DFT results

PBE predicts that zinc-blende AlP(110) surface in F-43m, no. 216 (5.8 Å thick film) has an electron affinity of 5.09 eV.
PBE0 gives BiSbSe₃ in R3m, no. 160 a theoretical widest gap near the Fermi level of 1.200 eV and a theoretical gap between filled and empty levels of 1.200 eV.
r2SCAN+rVV10 gives a sheet of HfS₄V in P2/c, no. 13 (layer number N = 1) a net moment of 0.17 μB per atom.
PBE gives N₃NbTa₂(10-10) surface in P-62m, no. 189 (4.4 Å thick film) a density of states within about 0.2 eV of the Fermi level of 1.011 states/eV per atom.
HSE06@PBE predicts that a sheet of Mg2ClBr3 in P2/m (2 layers) has an electron affinity of 2.16 eV.
LDA predicts that AgMg(110) surface in Pm-3m, no. 221 (4.6 Å thick film) has a surface energy of 1.02 J/m².
PBE gives Pb₃SeSn₂Te₄(100) surface in I4mm, no. 107 (4.5 Å thick film) a theoretical smallest direct gap of 1.029 eV.
PET-OMat-S (machine-learned potential) predicts that C₂CdCoO₆ in R-3, no. 148 has a volume of 10.8 Å³ per atom.
revPBE predicts that CoGePtSi(001) surface in P2₁, no. 4 (16.5 Å thick film) has a density of states within about 0.2 eV of the Fermi level of 0.392 states/eV per atom.
PET-MAD-S 1.6 (machine-learned potential) predicts that In2GaAsSb2 in P3m1 has an elastic constant C44 of 22.06 GPa, a Poisson's ratio (Hill average) of 0.278, a Vickers hardness (empirical estimate) of 3.775 GPa, a longitudinal speed of sound in a polycrystal of 3.820 km/s, a transverse speed of sound in a polycrystal of 2.119 km/s and an elastic Debye temperature of 224.4 K.
PET-OMat-S (machine-learned potential) predicts that IrMn₂Pt in C2/m, no. 12 (remark: not the ground state; without LO-TO splitting) has a top optical phonon of 271 cm⁻¹.
LDA gives neutral Ir_Cu in Al₄CoCu₂Ir in Cmm2, no. 35 (32-atom host supercell) (remark: doubtful) a density of states within about 0.4 eV of the Fermi level of 0.209 states/eV per atom.